Calculated properties

[r2SCAN+rVV10 shifted to the HSE06 gap] BaAgScTe₂Se (Cmcm): refractive index n along [100] at λ = 589 nm = 3.33, b-axis refractive index at 589 nm = 3.27, index of refraction along c at a wavelength of 589 nm = 3.35
[r²SCAN] Ca₂La₃Ge₃ (P6₃/mcm): average QTAIM atomic volume of Ca = 15.3 Å3, average QTAIM atomic volume of La = 28.3 Å3, average QTAIM atomic volume of Ge = 39.5 Å3